Simulation summary

r²SCAN+rVV10 predicts that a (001)-oriented surface of lithium calcium antimonide (LiCaSb) [Pnma] has a surface energy of 0.84 J/m².